KIBr6 in P-1, neutral O interstitial, 24-atom cell, from the pure elements | SCAN+rVV10 (remark: doubtful: it includes the strain energy of another functional's geometry) | formation energy: 0.32 eV
Y₇Pt₃ in P6₃mc, neutral hydrogen in an interstitial position, Pt-rich case, periodic cell with 40 atoms | DFT-PBEsol (remark: doubtful: the cells may differ in a second way, such as a distortion that only some of them made, so their differences needn't come from the stated change) | formation energy: -1.11 eV
ScZrSi in P4/nmm, neutral oxygen in an interstitial position, 24-atom supercell, referenced to the pure elements | DFT-r2SCAN | formation energy: -4.92 eV
InGa₄AlP₆ in Pmm2, neutral antisite aluminum on the gallium sublattice (site 4 of 4), 24-atom supercell, referenced to the pure elements | DFT-HSE06 (remark: doubtful: it includes the strain energy of another functional's geometry) | formation energy: -0.43 eV
In3PAs2 in P21, neutral As vacancy (site 2 of 2), 24-atom cell, from the pure elements | DFT-HSE06 (remark: doubtful: it includes the strain energy of another functional's geometry) | formation energy: 2.80 eV
Zn₇S₆Te in R3m, neutral sulfur vacancy (site 3 of 6), 42-atom supercell, referenced to the pure elements | DFT-r2SCAN | formation energy: 4.20 eV
LaPt₃Al₂ in Cmcm, neutral antisite lanthanum on the aluminum sublattice, 24-atom supercell, referenced to the pure elements | DFT-r2SCAN | formation energy: 1.87 eV
Ti₂NiAl in P4/mmm, neutral nickel vacancy, 32-atom supercell, referenced to the pure elements | DFT-r2SCAN | formation energy: 1.78 eV